Ir (space group Fm-3m, cubic), cleavage through a sheet of Ru on Ir sites in the (111) plane, 1 Ru per 4 primitive in-plane unit cells (planar density 3.91 × 10¹⁴ cm⁻²), electrically neutral cell, fracture plane between layers initially 2.22 Å apart
functional: RPBE on rescaled r²SCAN geometries
remark: the same calculation in r2SCAN missed its lab check; may be of another magnetic state
change in relaxed work of separation per Ru atom (bulk-to-surface segregation energy, negative if embrittling): 0.25 eV
relative change in relaxed W<sub>sep</sub> vs. the pure crystal: 3.7 %